First-principles data

compound	symmetry	theory	screened Coulomb interaction parameter μ
Sc2TiAl6	I41/amd	a calculation of the electrons' pair interaction (RPA screening on LDA's bands)	0.26